amorphous Ta$_2$O$_5$ with 4.7 OH/nm², reaction O-H* + HfCp(OMe)3 → O-Hf(C5H5)(OMe)2* + MeOH (HfCp(OMe)3 = (cyclopentadienyl)trimethoxohafnium), 1.27 nm² cell | rev-vdW-DF2//r²SCAN+rVV10 (remark: not checked against measurements; one patch of a glass that a learned potential made; the slab has a lower form) | ΔE, separated reactants → adsorbed products: -1.76 eV | E(separated products) − E(separated reactants): -0.81 eV | by-product desorption energy: 0.95 eV